ZnAlPS (space group R3)
functional: DFT-r2SCAN
mass per unit volume: 2.84 g/cc
formation energy with respect to competing phases: 144 meV per atom
cohesive energy of the solid: 3.57 eV per atom

InSnTe (space group P4/nmm)
functional: r2SCAN+rVV10
mass per unit volume: 6.70 g/cc
formation energy with respect to competing phases: 194 meV per atom
cohesive energy of the solid: 2.94 eV per atom
D(EF): 0.32 per eV per atom

CsAgCu2Te2 (space group C2/m)
functional: r2SCAN+rVV10
mass per unit volume: 6.53 g/cc
cohesive energy of the solid: 3.30 eV per atom

TlI-type AgCl (space group Cmcm)
functional: DFT-r2SCAN
mass per unit volume: 5.83 g/cc
formation energy with respect to competing phases: 30 meV per atom
cohesive energy of the solid: 2.70 eV per atom
lab value: AgCl (Fm-3m): density 5.56 g/cm³ (single crystal, 293 K), cohesive energy 545 kJ/mol (heats of formation)

Ga2FeZr6 (space group P-62m)
functional: DFT-r2SCAN
mass per unit volume: 6.89 g/cc
formation energy with respect to competing phases: 40 meV per atom
cohesive energy of the solid: 5.29 eV per atom
D(EF): 0.96 per eV per atom

LiRbSiP2 (space group Cccm)
functional: r2SCAN+rVV10
mass per unit volume: 2.67 g/cc
cohesive energy of the solid: 3.54 eV per atom

Ta3Hf2Mn2O13 (space group C2/m)
functional: DFT-PBE
mass per unit volume: 7.39 g/cc
formation energy with respect to competing phases: 71 meV per atom
cohesive energy of the solid: 6.96 eV per atom

GaMnY (space group P4/nmm)
functional: DFT-r2SCAN
mass per unit volume: 5.69 g/cc
cohesive energy of the solid: 3.91 eV per atom
D(EF): 0.461 per eV per atom

Au8Sc (space group I4/mmm)
functional: DFT-r2SCAN
mass per unit volume: 16.81 g/cc
cohesive energy of the solid: 3.76 eV per atom
D(EF): 0.40 per eV per atom

Co3Si (space group P63/mmc)
functional: DFT-PBEsol
mass per unit volume: 8.42 g/cc
D(EF): 1.16 per eV per atom

ErFe3(BO3)4 (space group R32)
functional: r2SCAN+U
mass per unit volume: 4.78 g/cc
formation energy with respect to competing phases: 23 meV per atom

Ru2As (space group Pnma)
functional: DFT-r2SCAN
mass per unit volume: 11.02 g/cc
formation energy with respect to competing phases: 148 meV per atom
cohesive energy of the solid: 5.23 eV per atom
D(EF): 0.60 per eV per atom